DFT results

* HfW2Si2C5 (space group R3m): PET-OMAD-S (machine-learned potential) stiffness matrix element C44 36.87 GPa, Poisson's ratio (Hill) 0.358, longitudinal sound velocity v_l (polycrystalline) 5.758 km/s, polycrystalline transverse sound velocity 2.709 km/s, Debye temperature Θ_D from the average sound velocity 392.9 K
* CsPo (space group F-43m): PET-MAD-S 1.6 (machine-learned potential) (remark: without LO-TO splitting) highest optical phonon frequency at Γ 50 1/cm